| crystal | case | method | remark | result |
|---|---|---|---|---|
| amorphous multicomponent oxide with In, Ga and Zn cations in a mole ratio of 2:1:1 | O atom (bonded to 4 In; 3.54 Å from the defect) at an O vacancy holding one H (charge -1; as H on metal; the missing O was bonded to 1 In and 2 Ga; nearest metals Ga at 1.8 Å, In at 2.1 Å, Ga at 2.7 Å, In at 3.2 Å and Zn at 3.3 Å) | DFT (r2SCAN) | such values missed their lab check; a learned potential made the glass; it may ionize in a larger cell; metals trap two of the electrons, and in HSE06 such forms are almost never as stable as charge +1; includes a lasting rearrangement of the glass | oxygen-17 quadrupolar coupling C_Q -2.48 MHz; quadrupolar asymmetry parameter ηQ 0.17 |
| a-In-Ga-O (cation ratio In:Ga = 3:1) | O atom (bonded to 4 In at 2.06 to 2.26 Å), defect-free, quenched sample 2 | r²SCAN with semicore states | such values missed their lab check; a learned potential made the glass | oxygen-17 quadrupolar coupling C_Q -2.69 MHz |
| amorphous InGaZnO4 (cooled at 270 K/ps) | O atom (bonded to 2 In and 2 Zn at 1.98 to 2.27 Å), defect-free, quenched sample 5 | DFT (r2SCAN) | such values missed their lab check; a learned potential made the glass; the sign means little, as η is near 1 | oxygen-17 quadrupolar coupling C_Q -1.19 MHz; quadrupolar asymmetry parameter ηQ 0.93 |
| amorphous Ga-Zn oxide (Ga:Zn = 5:1) | O atom (bonded to 3 Ga; 3.00 Å from the defect) at interstitial H (charge -1; as a hydroxyl; nearest metals Ga at 2.5 Å, Ga at 2.6 Å, Ga at 2.6 Å, Ga at 2.7 Å and Ga at 2.8 Å) | DFT (r2SCAN) | such values missed their lab check; a learned potential made the glass; metals trap two of the electrons, and in HSE06 such forms are almost never as stable as charge +1 | oxygen-17 quadrupolar coupling C_Q 4.37 MHz; quadrupolar asymmetry parameter ηQ 0.27 |
| amorphous In-Ga-Zn oxide (In:Ga:Zn = 1:1:4) | O atom (bonded to 4 Zn; 3.18 Å from the defect) at an O vacancy holding one H (charge +1; as H on metal; the missing O was bonded to 2 Ga and 1 Zn; nearest metals Zn at 1.9 Å, Ga at 1.9 Å, Ga at 1.9 Å, Ga at 3.2 Å and Ga at 3.4 Å) | LAK on r²SCAN geometries | such values missed their lab check; a learned potential made the glass | oxygen-17 quadrupolar coupling C_Q -2.80 MHz |
| a-In-Ga-O (cation ratio In:Ga = 2:1) | O atom (bonded to 1 In and 2 Ga at 1.86 to 2.15 Å), defect-free, quenched sample 1 | LAK on r²SCAN geometries | such values missed their lab check; a learned potential made the glass | oxygen-17 quadrupolar coupling C_Q 5.21 MHz |
| amorphous multicomponent oxide with In, Ga and Zn cations in a mole ratio of 3:1:2 | O atom (bonded to 2 In and 1 Zn; 3.45 Å from the defect) at an O vacancy holding one H (charge -1; as H on metal; the missing O was bonded to 2 In and 2 Zn; nearest metals In at 1.3 Å, In at 1.7 Å, In at 2.8 Å, Zn at 3.8 Å and Ga at 3.8 Å) | HSE06 on r²SCAN geometries | such values missed their lab check; a learned potential made the glass; metals trap two of the electrons, and in HSE06 such forms are almost never as stable as charge +1 | oxygen-17 quadrupolar coupling C_Q 3.02 MHz |
| amorphous multicomponent oxide with In, Ga and Zn cations in a mole ratio of 2:2:1 | O atom (bonded to 1 In, 2 Ga and 1 Zn; 3.44 Å from the defect) at interstitial H (charge +1; as a hydroxyl; nearest metals Zn at 2.4 Å, In at 2.4 Å, Zn at 2.6 Å, Ga at 2.7 Å and Zn at 2.9 Å) | HSE06 on r²SCAN geometries | such values missed their lab check; a learned potential made the glass | oxygen-17 quadrupolar coupling C_Q -2.53 MHz |
| amorphous multicomponent oxide with In, Ga and Zn cations in a mole ratio of 4:2:3 | O atom (bonded to 2 In and 2 Zn; 3.02 Å from the defect) at an O vacancy (charge +2; the missing O was bonded to 1 In, 1 Ga and 1 Zn; nearest metals Zn at 2.1 Å, Ga at 2.4 Å, In at 2.5 Å, In at 3.0 Å and Zn at 3.0 Å) | HSE06 on r²SCAN geometries | such values missed their lab check; a learned potential made the glass; the sign means little, as η is near 1 | oxygen-17 quadrupolar coupling C_Q -2.61 MHz |
| a-In-Zn-O (cation ratio In:Zn = 1:3) | O atom (bonded to 4 Zn at 1.87 to 2.40 Å), defect-free, quenched sample 2 | DFT (r2SCAN) | such values missed their lab check; a learned potential made the glass | oxygen-17 quadrupolar coupling C_Q 1.76 MHz; quadrupolar asymmetry parameter ηQ 0.50 |
| a-In-Zn-O (cation ratio In:Zn = 2:1) | O atom (neighbours In at 2.07 Å (which has 5 O), In at 2.12 Å (6 O), In at 2.14 Å (5 O), In at 2.45 Å (5 O); 2.38 Å from the defect) at an O vacancy holding one H (charge +1; as H on metal; the missing O was bonded to 3 In and 1 Zn; nearest metals Zn at 1.8 Å, In at 2.1 Å, In at 2.3 Å, In at 2.6 Å and In at 3.4 Å) | DFT (r2SCAN) | such values missed their lab check; a learned potential made the glass; the sign means little, as η is near 1 | oxygen-17 quadrupolar coupling C_Q -2.35 MHz; quadrupolar asymmetry parameter ηQ 0.94 |
| amorphous In-Ga-Zn oxide (In:Ga:Zn = 4:1:1) | O atom (bonded to 4 In at 2.10 to 2.27 Å), defect-free, quenched sample 2 | LAK on r²SCAN geometries | such values missed their lab check; a learned potential made the glass | oxygen-17 quadrupolar coupling C_Q 2.32 MHz |
| amorphous multicomponent oxide with In, Ga and Zn cations in a mole ratio of 3:2:1 | O atom (bonded to 1 In and 2 Ga; 3.38 Å from the defect) at interstitial H (charge +1; as a hydroxyl; nearest metals In at 2.6 Å, Ga at 2.6 Å, In at 2.8 Å, In at 3.1 Å and In at 3.1 Å) | HSE06 on r²SCAN geometries | such values missed their lab check; a learned potential made the glass; includes a lasting rearrangement of the glass | oxygen-17 quadrupolar coupling C_Q 6.27 MHz |
| amorphous multicomponent oxide with In, Ga and Zn cations in a mole ratio of 1:3:2 | O atom (bonded to 1 In and 2 Ga; 3.10 Å from the defect) at an O vacancy holding one H (charge +1; as H on metal; the missing O was bonded to 1 In and 2 Ga; nearest metals Ga at 1.9 Å, Ga at 1.9 Å, In at 2.7 Å, Zn at 3.4 Å and In at 3.5 Å) | DFT (r2SCAN) | such values missed their lab check; a learned potential made the glass | oxygen-17 quadrupolar coupling C_Q 6.11 MHz; quadrupolar asymmetry parameter ηQ 0.33 |
| In2O3 in the amorphous state | O atom (bonded to 3 In; 3.58 Å from the defect) at interstitial H (charge -1; as H on metal; nearest metals In at 1.7 Å, In at 2.0 Å, In at 3.0 Å, In at 3.1 Å and In at 3.1 Å) | HSE06 on r²SCAN geometries | such values missed their lab check; a learned potential made the glass; usually not the lowest form at this charge; includes a lasting rearrangement of the glass | oxygen-17 quadrupolar coupling C_Q 5.54 MHz |
| amorphous multicomponent oxide with In, Ga and Zn cations in a mole ratio of 5:1:6 | O atom (bonded to 1 In and 3 Zn; 3.88 Å from the defect) at an O vacancy (charge +2; the missing O was bonded to 2 In and 2 Zn; nearest metals In at 2.2 Å, Zn at 2.2 Å, Zn at 2.2 Å, In at 2.3 Å and Zn at 3.6 Å) | HSE06 on r²SCAN geometries | such values missed their lab check; a learned potential made the glass; includes a lasting rearrangement of the glass | oxygen-17 quadrupolar coupling C_Q 1.47 MHz |
| a-In-Zn-O (cation ratio In:Zn = 1:1) | O atom (bonded to 3 In and 1 Zn at 2.11 to 2.27 Å), defect-free, quenched sample 3 | HSE06 on r²SCAN geometries | such values missed their lab check; a learned potential made the glass | oxygen-17 quadrupolar coupling C_Q -2.91 MHz |
| a-In-Zn-O (cation ratio In:Zn = 5:1) | O atom (bonded to 4 In; 2.96 Å from the defect) at interstitial H (charge -1; as H on metal; nearest metals In at 1.8 Å, In at 2.6 Å, In at 2.7 Å, In at 3.0 Å and In at 3.1 Å) | DFT (r2SCAN) | such values missed their lab check; a learned potential made the glass; usually not the lowest form at this charge | oxygen-17 quadrupolar coupling C_Q -1.84 MHz; quadrupolar asymmetry parameter ηQ 0.16 |
| amorphous multicomponent oxide with In, Ga and Zn cations in a mole ratio of 1:1:2 | O atom (bonded to 1 In and 3 Zn at 1.90 to 2.22 Å), defect-free, quenched sample 4 | HSE06 on r²SCAN geometries | such values missed their lab check; a learned potential made the glass | oxygen-17 quadrupolar coupling C_Q 4.51 MHz |
| amorphous multicomponent oxide with In, Ga and Zn cations in a mole ratio of 1:2:1 | O atom (bonded to 2 In, 1 Ga and 1 Zn; to 1 In, 1 Ga and 1 Zn without the defect; 2.54 Å from the defect) at an O vacancy (charge 0; the missing O was bonded to 1 In, 2 Ga and 1 Zn; nearest metals Ga at 1.6 Å, In at 1.6 Å, Zn at 1.9 Å, Ga at 3.2 Å and Ga at 3.2 Å) | HSE06 on r²SCAN geometries | such values missed their lab check; a learned potential made the glass; includes a lasting rearrangement of the glass | oxygen-17 quadrupolar coupling C_Q 2.76 MHz |
| amorphous multicomponent oxide with In, Ga and Zn cations in a mole ratio of 1:3:6 | O atom (bonded to 2 Ga and 2 Zn; 2.78 Å from the defect) at interstitial H (charge -1; as a hydroxyl; nearest metals Zn at 2.5 Å, Zn at 2.6 Å, Zn at 2.7 Å, Ga at 2.8 Å and Ga at 2.8 Å) | HSE06 on r²SCAN geometries | such values missed their lab check; a learned potential made the glass; metals trap two of the electrons, and in HSE06 such forms are almost never as stable as charge +1 | oxygen-17 quadrupolar coupling C_Q -3.13 MHz |
| a-In-Ga-O (cation ratio In:Ga = 1:1) | O atom (bonded to 1 In and 2 Ga; 3.21 Å from the defect) at an O vacancy holding one H (charge +1; as H on metal; the missing O was bonded to 3 In; nearest metals In at 2.0 Å, In at 2.1 Å, In at 2.5 Å, Ga at 3.2 Å and In at 3.5 Å) | LAK on r²SCAN geometries | such values missed their lab check; a learned potential made the glass | oxygen-17 quadrupolar coupling C_Q 6.20 MHz |
| amorphous multicomponent oxide with In, Ga and Zn cations in a mole ratio of 2:3:1 | O atom (neighbours Ga at 1.79 Å (which has 4 O), Zn at 1.91 Å (4 O), In at 2.16 Å (4 O); 3.14 Å from the defect) at an O vacancy holding one H (charge -1; as H on metal; the missing O was bonded to 1 In and 2 Ga; nearest metals Ga at 1.8 Å, Ga at 1.8 Å, In at 2.1 Å, Ga at 3.6 Å and Ga at 3.6 Å) | LAK on r²SCAN geometries | such values missed their lab check; a learned potential made the glass; it may ionize in a larger cell; metals trap two of the electrons, and in HSE06 such forms are almost never as stable as charge +1 | oxygen-17 quadrupolar coupling C_Q -3.74 MHz; quadrupolar asymmetry parameter ηQ 0.29 |
| amorphous multicomponent oxide with In, Ga and Zn cations in a mole ratio of 5:1:3 | O atom (bonded to 2 In and 2 Zn at 1.91 to 2.17 Å), defect-free, quenched sample 4 | LAK on r²SCAN geometries | such values missed their lab check; a learned potential made the glass | oxygen-17 quadrupolar coupling C_Q 1.91 MHz |